compound  symmetry  case  functional  remark  result
monoclinic ZrO2  P21/c  Sr on Zr's site, charge -1, spin 1/2, about C1 symmetry, nucleus: Zr with 7 O at 1.98 to 2.34 Å, 2.11 Å from the atom with the most spin  DD-PBE0 on HSE06 geometries  this charge is never the stable one  ⁹¹Zr quadrupole coupling constant C_Q -42.5 MHz; local spin population from Voronoi analysis -0.013 electrons
HfZrO₄ (HZO)  No. 7  C_O-Ti_Hf, polar orthorhombic phase, Hf and Zr in alternate (001) planes, charge +1, spin 1/2, on the O site with 2 Hf and 1 Zr at a mean 2.11 Å, about C1 symmetry, nucleus: Zr with 6 O at 2.03 to 2.28 Å and 1 C at 2.59 Å, 2.59 Å from the atom with the most spin  PBEsol on HSE06 geometries  not checked against measurements; this charge is never the stable one  ⁹¹Zr quadrupole coupling constant C_Q -50.5 MHz